Computed values

The (100) surface of Zn2In3 in P4/mbm (10.8 Å film) was studied in vdW-DF3-opt2, where its work function equals 4.27 eV.
AuPt2 (110) in I4/mmm (4.0 Å film) was studied in r2SCAN meta-GGA, where its work function equals 5.68 eV.
GaY6Sb2 (10-10) in P-62m (14.1 Å film) was studied in SG4, where its work function equals 3.02 eV.
Al5NiCo2Ir2 (110) in P2/m (10.6 Å film) was studied in DFT (PBEsol), where its work function equals 4.48 eV.
The (110) surface of WIr2Al in P4/mmm (10.0 Å film) was studied in HSE06 hybrid DFT, where its work function equals 4.79 eV.
Within HSEsol, Zn2CuRu (11-20) in R-3m (13.4 Å film) is found to have a work function of 4.13 eV.
Within r2SCAN meta-GGA, the (11-20) surface of Ti2TaCu6 in P6/mmm (10.9 Å film) is found to have a work function of 4.88 eV.
Within vdW-DF3-opt1, a (100) film of CaMgPt2Al (about 10 Å thick, with In for the outermost Al) is found to have a work function of 3.98 eV.
BiIn3Se (100) in P2_1/m (19.5 Å film) was studied in DFT (PBEsol), where its work function equals 4.46 eV.
Cu2PtCo2 (110) in Immm (8.4 Å film) was studied in HSE06 hybrid DFT (remark: doubtful: the cells may be in different spin or electronic states, so their differences needn't come from the stated change), where its work function equals 4.79 eV.
Within r2SCAN meta-GGA, Ni3Mg2P (10-10) in P6_3/mmc (4.2 Å film) is found to have a work function of 4.05 eV.
Within HSE12s, a (10-11)-oriented film of W3Te4 (about 14 Å thick, with S for the outermost Te) is found to have a work function of 5.10 eV.
The (100) surface of Cu8In in I4/mmm (15.5 Å film) was studied in HSE03, where its work function equals 4.20 eV.
Within optB88-vdW, Y3C (11-20) in R-3m (3.5 Å film) is found to have a work function of 2.66 eV.
The (0001) surface of Ba6Sr8Ca in R-3 (8.5 Å film) was studied in sX-LDA, where its work function equals 2.62 eV.
Au3Hf2 (100) in P4/nmm (7.0 Å film) was studied in DFT (PBEsol), where its work function equals 4.07 eV.
The (010) surface of BaMgAuGa2 in Imm2 (11.4 Å film) was studied in DFT (PBEsol), where its work function equals 3.44 eV.
Au2PdTi (001) in Pmmn (9.9 Å film) was studied in TM, where its work function equals 4.74 eV.
ordered LaTe0.75S0.25 (11-20) in R-3m (4.4 Å film) was studied in r2SCAN+rVV10, where its work function equals 2.78 eV.
Within DFT (PBEsol), SnFe2U2 (100) in P4/mbm (7.2 Å film) is found to have a work function of 3.26 eV.
Within MS0, the (010) surface of MnCr2TeO8 in Cmmm (9.6 Å film) (remark: not the ground state) is found to have a work function of 6.45 eV.
A (100)-oriented film of InCo2Hf2 (about 7 Å thick (on the ordered crystal's own axes)) was studied in DFT-LDA, where its work function equals 3.97 eV.
The (11-20) surface of SnGe3C2 in P3m1 (7.2 Å film) was studied in GAM, where its work function equals 4.47 eV.
V5Ge (010) in Cmmm (6.1 Å film) was studied in r2SCAN-L, where its work function equals 4.93 eV.
A P substitutional on S (next to 1 Mo and 2 Nb) in a sheet of MoNbS2Se2 (1 in 12) was studied in HSEsol (remark: doubtful), where its work function equals 5.79 eV.
Within HSE12s, CoRuCaAs2 (100) in I-4m2 (5.9 Å film) (remark: doubtful: the cell's symmetry or starting geometry may have kept it from a lower structure) is found to have a work function of 4.05 eV.
Within DFT (PBEsol), AuBaO2 (110) in C2/m (20.6 Å film) is found to have a work function of 5.31 eV.
A 2D sheet of RuMnSe2 in P-4m2 (4 layers) was studied in DFT-LDA, where its work function equals 4.51 eV.
Within DFT (PBEsol), the (001) surface of NaRuPb2O6 in P21/c (8.1 Å film) (remark: doubtful: the cells may differ in a second way, such as a distortion that only some of them made, so their differences needn't come from the stated change) is found to have a work function of 4.47 eV.
Within MS-B86bl, Al2Ir3Mo (101) in P4/mmm (13.8 Å film) is found to have a work function of 4.16 eV.
In2IrO6 (001) in Pnnm (8.7 Å film) was studied in DFT (PBEsol), where its work function equals 4.95 eV.
Within r2SCAN+SOC, GaScMg (10-10) in P6_3/mmc (8.2 Å film) is found to have a work function of 3.84 eV.